Calculated properties

GGA-PBEsol predicts that oxygen atoms inserted at random interstitial positions in PtSi (platinum silicide) in Pnma, No. 62 (c = 12.0/100 per lattice site) (remark: the perfect host distorts too; the lattice partly rebuilt itself on relaxing; a cell changed shape, which a film might not allow; not fully relaxed) has a density of 11.4 g/cc and a relative volume difference from the pristine crystal with the same number of sites (uncertain by 0.5 percentage points or more) of 10.7 %.
RPBE//rev-vdW-DF2 gives the dissociation step *CCHCHC(C)CHC → *CCHCHCCHC + *C on the (111) facet of Ir (remark: not checked against measurements) a reaction energy for separately adsorbed reactants and products of 0.05 eV.
transition-state theory on ωB97M(2)//PBE0-D3(BJ) predicts that the gas-phase reaction AsH2(nPr) → AsH + C3H8 (remark: not checked against measurements; the products need a change of spin) has a log10 of the high-pressure-limit unimolecular rate constant k∞ in s⁻¹ at 200 °C of -9.3, a log10 of the high-pressure-limit unimolecular rate constant k∞ in s⁻¹ at 300 °C of -5.3 and a log10 of the high-pressure-limit unimolecular rate constant k∞ in s⁻¹ at 400 °C of -2.5.
r²SCAN + SOC + Boltzmann transport with a constant mean free path gives Y₃Ag₃Ga₈ intermetallic in Immm, No. 71 (r²SCAN geometry, a < b < c setting) (remark: the same calculation in r2SCAN missed its lab check) an ordinary low-field Hall coefficient RH for B ∥ a at 295 K (negative for electrons) of -20.2 ×10⁻¹⁰ m³/C, a 295 K ordinary Hall coeff. (low field, B along b, − for electrons, + for holes) of -10.0 ×10⁻¹⁰ m³/C, a low-field ordinary Hall coefficient RH at 295 K for B ∥ c of -8.91 ×10⁻¹⁰ m³/C and a direction-averaged initial slope dρ_H/dB of the ordinary Hall resistivity at 295 K (negative if electron-like) of -13.0 ×10⁻¹⁰ m³/C.
PBE0-D3(BJ)//ωB97X-D3(BJ) predicts that the gas-phase DI channel e⁻ + GeOCl₂ → 2e⁻ + GeOCl⁺ + Cl (remark: not checked against measurements) has a 0 K thermochemical threshold energy of 12.82 eV.
PBE0-D3(BJ)/SMD//B3LYP-D4 predicts that hydrolytic Zr–N bond cleavage with H₃O⁺ in acidic aqueous solution (oxidised zirconium nitride surface modelled as a ZrF₃-NHZr(OH)₃ cluster) (microsolvated by 3 additional H2O, c(etchant) = 1 mol/L, bond hydrolysis) (remark: this method missed its lab check; the metal has fewer neighbors than in many solids, so may react far more easily than its film; the metal may hold too few waters; ωB97M-V's barriers on metals are below measured ones; forms with a further bridge, which can be much lower, were left out) has a largest free energy barrier at 25 °C measured from the reactants or any preceding minimum of 60.7 kJ mol⁻¹ and a per-bond log10 TST rate (rate in s⁻¹) for 1 M etchant at T = 25 °C of 2.2.
r²SCAN gives a native carbon interstitial paired with a native carbon interstitial (Cᵢ–Cᵢ) in 4H-SiC (4H polytype, charge 0, Cs symmetry, local vibrational mode: the 4th highest of 7, mostly of atoms other than the defect's C and C) (remark: may lie within the host's longitudinal optical band) a harmonic frequency shift on substituting ¹³C for ¹²C at a neighbouring site 1.44 Å from the defect C atom of -21.8 cm-1.
r²SCAN gives an O atom (bonded to 2 In and 2 Zn; 3.61 Å from the defect) at an O vacancy holding two H (charge +2; as one H on metal and a hydroxyl; the missing O was bonded to 3 In and 1 Zn; nearest metals In at 2.0 Å, In at 2.5 Å, In at 2.6 Å, Zn at 2.6 Å and In at 3.6 Å) in amorphous In-Ga-Zn-O (In:Ga:Zn = 5:1:3) (remark: such values missed their lab check; a learned potential made the glass) a ¹⁷O C_Q of 2.56 MHz and a quadrupolar asymmetry parameter ηQ of 0.43.